First-principles data

| compound | symmetry | case | functional | result |
|---|---|---|---|---|
| ScTiIrCo | F-43m | neutral Sc-on-Ir antisite, 32-atom cell, from the pure elements | PBEsol | formation energy 3.1 eV |
| Rb2N3I | P4/mbm, No. 127 | - | HSE06 | lattice constant a 6.343 Å; lattice constant c 8.174 Å; density 3.432 g/cm³; mean distance to the nearest neighbour 2.273 Å; shortest distance between two atoms 1.169 Å |